Simulation summary

formula & case & method & remark & log10 of the uptake rate on Ru(0001) over that on SiO2 (150 °C) & log10 of the uptake rate on Ru(0001) over that on SiO2 (250 °C) & log10 of the uptake rate on Ru(0001) over that on SiO2 (350 °C) \\
\hline
pristine Ru(0001) compared to a-SiO$_{2}$ with a surface OH density of 4.1 per nm² & initial uptake of tris(dimethylamino)silane after the inhibitor aniline (100 Pa; a layer with a one-molecule gap in each cell wherever it stays), precursor pressure at the surface 10 Pa & transition-state theory on rev-vdW-DF2//r2SCAN+rVV10 (no better than guessing on published processes) & this method missed its lab check on sticking probabilities; first steps on ideal surfaces, not a film's selectivity; one patch of a glass that a learned potential made; the slab has a lower form; this approach missed its lab check on selectivity; uptake on Ru(0001) may be too high & 2.9 & 3.8 & 4.4 \\